First-principles data

## Mg6SiGe2 (space group No. 71), neutral Si_i defect, vs. pure elements, 36 atoms/cell
GGA-PBEsol results
formation energy: 2.0 eV

## Cu3Al5 (space group Pmm2), neutral Al vacancy (site 2 of 4), 32-atom cell, Cu-rich
PW91 results
remark: doubtful: it includes the strain energy of another functional's geometry
formation energy: 0.3 eV

## ordered In0.4Ga0.4Al0.2P (space group No. 8), neutral V_P defect (next to 2 Ga and 2 In), vs. pure elements, 30 atoms/cell
PBE+D3 results
remark: doubtful: it includes the strain energy of another functional's geometry
formation energy: 2.5 eV

## AgCu7O4 (space group No. 10), neutral V_Cu defect (site 3 of 4), vs. pure elements, 24 atoms/cell
PET-OMAD-S+D3(BJ) (machine-learned potential) results
formation energy: 0.2 eV